First-principles data

1. triclinic C24H32O5 (space group P1): r²SCAN+rVV10 ΔH_f -0.21 eV atom⁻¹
2. cubic TiFeRhGe (space group F-43m): r²SCAN ΔH_f -0.55 eV atom⁻¹
3. BaBr3 (space group P21/m): r²SCAN+rVV10 ΔH_f -1.88 eV atom⁻¹
4. monoclinic CrP2O7 (space group C2): r²SCAN+U ΔH_f -2.27 eV atom⁻¹
5. cubic La6In2CO (space group Fm-3m): r²SCAN ΔH_f -1.07 eV atom⁻¹
6. monoclinic Sr2CeCu2S5 (space group C2/m): r²SCAN ΔH_f -1.73 eV atom⁻¹
7. La6Ga2C (space group P21/c): r²SCAN ΔH_f -0.39 eV atom⁻¹
8. hexagonal KCdSeF (space group P6_3mc): r²SCAN+rVV10 ΔH_f -1.81 eV atom⁻¹
9. tetragonal La2Pt3CuAs4 (space group P-4m2): r²SCAN ΔH_f -0.98 eV atom⁻¹
10. rhombohedral Li3Mg5GeBi3 (space group R3m): r²SCAN+rVV10 ΔH_f -0.46 eV atom⁻¹
11. tetragonal Zn2PCl (space group I-42d): r²SCAN ΔH_f -0.68 eV atom⁻¹
12. orthorhombic Ru2Rh3Pt3 (space group Immm): r²SCAN ΔH_f -0.03 eV atom⁻¹
13. triclinic BaAg2PuCl8 (space group P-1): r²SCAN+U ΔH_f -1.75 eV atom⁻¹
14. hexagonal YScPd4Al2 (space group P-6m2): r²SCAN ΔH_f -0.94 eV atom⁻¹
15. monoclinic CsUTe2F (space group P2_1/m): r²SCAN+rVV10 ΔH_f -1.92 eV atom⁻¹
16. hexagonal Sn2TaNbSe4 (space group P-6m2): r²SCAN ΔH_f -0.72 eV atom⁻¹
17. orthorhombic Y3ScTe4 (space group Cmmm): r²SCAN+rVV10 ΔH_f -1.47 eV atom⁻¹
18. tetragonal LaPtAlSi2 (space group I4mm): r²SCAN ΔH_f -0.88 eV atom⁻¹
19. triclinic Ba5Sr2Ca12 (space group P-1): r²SCAN ΔH_f 0.05 eV atom⁻¹
20. cubic K4BaNp3O12 (space group Im-3m): r²SCAN ΔH_f -2.85 eV atom⁻¹
21. tetragonal MnNi2Pd9 (space group P4/mmm): r²SCAN ΔH_f -0.10 eV atom⁻¹
22. monoclinic Rb3TbY2S6 (space group C2/m): r²SCAN+rVV10 ΔH_f -2.18 eV atom⁻¹
23. cubic Rb3BiS3 (space group P2_13): r²SCAN+rVV10 ΔH_f -1.14 eV atom⁻¹
24. orthorhombic Ti3NbB4 (space group Amm2): r²SCAN ΔH_f -0.89 eV atom⁻¹